Simulation summary

W2Mo3S5Se5 (space group Cm), free-standing 2D crystal, layer count 1; vdW-DF2 (remark: doubtful); E_vac − E_CBM 4.36 eV
LaRuSbO6 (11-20) surface (space group P312), 10.5 Å thick; DFT-PBEsol; E_vac − E_CBM 4.88 eV
Ag2WSe4 (space group I-42m), free-standing 2D crystal, thickness of 2 layers; DFT (LDA); E_vac − E_CBM 4.31 eV
GaAl3P2As2 (space group P3m1), (11-20) surface, 5.9 Å film; r²SCAN+rVV10; E_vac − E_CBM 4.44 eV
tetragonal WO3 (101) surface (space group P4/ncc), 6.6 Å thick; DFT (LDA); E_vac − E_CBM 6.56 eV [experiment: WO3 (P21/c): electron affinity = 6.4 eV]
MgZnS2 (010) surface (space group Pmc2_1), 6.8 Å thick; DFT-PBEsol; E_vac − E_CBM 3.40 eV
Cd4HgTe5 (010) surface (space group Cm), 9.2 Å thick; DFT-PBEsol; E_vac − E_CBM 3.97 eV
BaMg2Bi2 (101) surface (space group I4/mmm), 4.4 Å thick; DFT-PBEsol; E_vac − E_CBM 3.24 eV